First-principles data

| Compound | Symmetry | Case | Theory | Remark | Result |
|---|---|---|---|---|---|
| fluorine-doped 2H-MoS2 (P63/mmc) at a doping level of 3.7×10²⁰ atoms/cm³ (1% S-site substitution) | - | bulk layered material, dopants in the neutral charge state, periodically repeated, pristine-host r2SCAN+rVV10 cell, Cs (m) point symmetry at the dopant site, without SOC | r2SCAN on r2SCAN+rVV10 geometries | not checked against measurements; another form is close in energy, and other methods may prefer it | theoretical average majority-spin in-gap impurity band energy relative to the VBM 0.27 eV; theoretical bottom of the majority-spin impurity band in the band gap, measured from the valence band maximum 0.26 eV; theoretical top of the majority-spin in-gap impurity band relative to the VBM 0.28 eV; in-gap impurity band filling (majority spin) 100 %; F contribution to the majority-spin impurity band in the band gap 6 %; proportion of the impurity-induced majority-spin gap states on the fluorine atom's nearest neighbours 63 % |
| free-standing rutile (P42/mnm) GeO2(101) slab with 6 cation layers | - | 2×1 slab, both faces treated alike, 1 × (2 N substituting 3 O) per face, per 46 Å² cell | r2SCAN+rVV10 | not checked against measurements | cation layer 1 effective coordination number (layers numbered from the surface, mean of top and bottom) 4.2; cation layer 2 effective coordination number (layers numbered from the surface, mean of top and bottom) 5.6; cation layer 3 effective coordination number (layers numbered from the surface, mean of top and bottom) 6.0 |
| Si–O bond cleavage in Si(OSiH3)(OH)2-OSiH3 (a cluster model of SiO2) by OH⁻ in aqueous solution | - | 2 additional explicit water molecules, 1 M etchant, associative mechanism | DLPNO-CCSD(T)/CBS//B3LYP-D4 plus ωB97M-V/SMD solvation | this method missed its lab check | free energy of activation ΔG_act (25 °C, max. rise from reactants or any prior minimum) 58.1 kJ/mol; lg(k/s⁻¹) per bond from Eyring theory at 25 °C and c(etchant) = 1 mol/L 2.6 |
| bare monoclinic HfO2(-111) | - | F atom (in F4W; bonded to W; F-W 1.84 Å) of the adsorbed product of the step WF5* → WF4* + F* (earlier: WF6 dissociates at its bond to F), coverage 0.76 per nm² | r2SCAN ΔSCF on r2SCAN+rVV10 geometries | not checked against measurements; the product may have lower forms | F 1s core-electron binding energy shift (ΔCEBE) relative to F bound to W in an isolated WF6 molecule -2.31 eV; F 1s BE shift, initial-state part (reference: F bonded to W in gas-phase WF6) -1.05 eV; electronic relaxation part of the fluorine 1s XPS shift, referenced to F attached to W in WF6 vapour -1.26 eV |
| AlN (aluminum nitride) | - | (Sc_Al–Ti_Al) defect complex, charge -1, spin 1, about Cs symmetry, nucleus: Al with 4 N at 1.85 to 1.92 Å, 3.27 Å from the atom with the most spin, mean of 2 alike | r2SCAN on HSE06 geometries | - | quadrupole coupling constant CQ(²⁷Al) -4.51 MHz; net unpaired spin inside the atomic Voronoi polyhedron 0.005 electrons |
| cubic Al1 Ga3 P4 | P-43m | Mo_i, alloy with ordered site occupancies | DD-RSH-CAM | - | closest molybdenum–gallium distance, charge state +3 2.64 Å; closest molybdenum–aluminum distance, charge state +2 2.56 Å; closest molybdenum–aluminum distance, charge state +1 2.55 Å; closest molybdenum–gallium distance, charge state 0 2.52 Å |
| amorphous In-Ga-Zn-O (In:Ga:Zn = 1:3:2) | - | O atom (of a hydroxyl; neighbours Ga at 1.88 Å (which has 5 O), Zn at 1.96 Å (4 O); H at 1.002 Å; 1.0 Å from the defect) at interstitial H (charge +1; as a hydroxyl; nearest metals Zn at 2.3 Å, Ga at 2.3 Å, Zn at 2.8 Å, Ga at 2.9 Å and Ga at 3.0 Å) | r²SCAN | not checked against measurements; a learned potential made the glass; includes a lasting rearrangement of the glass; without the cell's charged background, about 0.2 eV higher per unit of positive charge; with the core hole its sign may differ | initial-state chemical shift of the O 1s binding energy from its mean in the defect-free film 0.49 eV; O 1s binding energy shift without final-state effects, relative to the same atom in the absence of the defect 0.03 eV |
| α-quartz silica | - | (Al_Si–F_i) defect complex, most favourable atomic arrangement for each defect charge | r²SCAN | the supercell may bias an open shell's anisotropy; not checked against measurements | lowest principal value of the force dipole tensor at defect charge q = -1, Fermi level at the top of the valence band (positive when it dilates the crystal) 4.4 eV; intermediate principal double-force moment of the defect (elastic dipole, positive = expansive), charge -1, Fermi level at the top of the valence band 8.3 eV; P_max(q = -1, EF = E_VBM), largest eigenvalue of the elastic dipole tensor (positive = expansion) 11.3 eV |
| Si3N4 film on the Si(111) substrate | - | N vacancy (charge 0; spin moment 1 μB; 1.2 Å into the amorphous Si3N4 from the interface; nearest its centre are Si at 1.6 Å, Si at 1.8 Å and Si at 2.2 Å) in a stack | PBEsol on HSE06 geometries | atoms' shifts narrowly missed their lab check; one small model of the interface | initial-state shift in the 2p binding energy of one silicon atom caused by the defect centered 3.5 Å away 0.08 eV; initial-state shift in the 1s binding energy of one nitrogen atom caused by the defect centered 3.5 Å away 0.03 eV; initial-state shift in the 2p binding energy of one silicon atom caused by the defect centered 3.7 Å away -0.08 eV; defect-induced initial-state N 1s binding-energy shift for one atom 3.7 Å from the defect center (lower-valued of 2 site types at that distance) 0.02 eV; defect-induced chemical shift of the nitrogen 1s binding energy (initial state, one atom, higher-valued of 2 environments at 3.7 Å from the defect centre) 0.10 eV |
| Si28B6P4O75 model of BPSG with three B and two P for every 14 Si | - | reaction P-O + H2S → P-SH + H-O of one molecule with one P-O bond, single representative site, bond length 1.59 Å, bond angle 129° at the leaving O, nearest neighbors 4 O for the attacked P and 1 P and 1 Si for the leaving O | r2SCAN+rVV10 | not checked against measurements; the glass is a bond-switching model | relative energy ΔE of the reactant complex (free gas + empty glass = 0) 0.37 eV |
| hydrolysis of the Si–Br bond in Si(SiH3)3–Br (a cluster model of halogen-etched silicon) in aqueous solution | - | associative pathway in pure water, 4 extra explicit H2O | LC-ωPBE-D3(BJ)/SMD//B3LYP-D4 | this method missed its lab check; rough, as its top isn't a saddle | free energy of activation ΔG_act (25 °C, max. rise from reactants or any prior minimum) 35.8 kJ/mol; log₁₀(k_TST/s⁻¹) per bond (pure H₂O, 25 °C) 6.5 |
| 4H-silicon carbide | - | Hg_Si, 4H polytype, charge 0, spin 1, on the hexagonal site of Si, about Cs symmetry, nucleus: Si with 4 C at 1.86 to 1.89 Å, 3.8 Å from the atom with the most spin, mean of 2 alike | DD-PBE0 on HSE06 geometries | - | net unpaired spin inside the atomic Voronoi polyhedron 0.012 electrons |
| amorphous In-Ga oxide (In:Ga = 1:5) | - | In atom (bonded to 6 O; to 5 O without the defect; 2.86 Å from the defect) at interstitial H (charge +1; as a hydroxyl; nearest metals Ga at 2.4 Å, Ga at 2.6 Å, Ga at 2.7 Å, In at 2.8 Å and In at 2.9 Å) | r²SCAN | such values missed their lab check, which had only other elements; a learned potential made the glass; the sign means little, as η is near 1 | quadrupole coupling constant C_Q of ¹¹⁵In -168 MHz; asymmetry parameter η of the electric field gradient tensor 0.95 |
| amorphous In-Ga-Zn-O (In:Ga:Zn = 5:1:6) | - | O atom (bonded to 2 In and 2 Zn; 3.02 Å from the defect) at an O vacancy with one H 2.6 Å away (charge -1; as H on metal; the missing O was bonded to 2 In and 2 Zn; the metals nearest to the vacant site are In at 1.6 Å, In at 1.9 Å, Zn at 2.6 Å, Zn at 2.7 Å and Zn at 2.9 Å) | r²SCAN | such values missed their lab check; a learned potential made the glass; it may ionize in a larger cell; metals trap two of the electrons, and in HSE06 such forms are almost never as stable as charge +1 | NQCC C_Q for ¹⁷O -2.01 MHz; asymmetry parameter η of the electric field gradient tensor 0.10 |
| the gas-phase oxidative addition Ir(hfac)(CO)2 + SiH2Cl2 → Ir(SiH2Cl)(hfac)Cl(CO)2 | - | hfac: hexafluoroacetylacetonate | r2SCAN-D4//ωB97X-D3(BJ) | the same calculation in ωB97M-V missed its lab check on activation energies | ΔH‡ (298 K, singlet path, vs. separated reactants) 77.5 kJ/mol |
| the reaction Ru(Me-amd)2(CO)2* → Ru(CH3NC(CH3)NCH2)(Me-amd)(CO)2* + H* on Ru(10-15) precovered with 5.9 O per nm² | - | 1.69 nm² cell, Me-amd: N,N'-dimethylacetamidinate | harmonic transition-state theory on RPBE//rev-vdW-DF2 | the layer rearranges into a higher form than its reference, and a lower one may exist; the search may have missed a lower arrangement of the layer; may be too fast, as any rise to the separated fragments isn't counted; the reactant is unbound in this method, so this means little | base-10 logarithm of the forward reaction rate constant in s⁻¹ at 200 °C 3.5; base-10 logarithm of the forward reaction rate constant in s⁻¹ at 300 °C 5.1; base-10 logarithm of the forward reaction rate constant in s⁻¹ at 400 °C 6.3 |